PBE run on MgCdAl4O8 [F-43m], +1.5% biaxial strain in the (001) plane finished: crystal density = 4.229 g cm⁻³, ⟨dNN⟩ = 1.950 angstrom, shortest Cd–neighbor distance in the first coordination shell = 2.105 angstrom, distance from Cd to its farthest first-shell neighbor = 2.105 angstrom, relative change in the (001) interplanar spacing = -1.833 %
SCAN run on rhombohedral TiFe₂BaO₆ [R3, rhombohedral], +2% uniaxial strain along [0001] finished: calculated direct band gap = 1.413 eV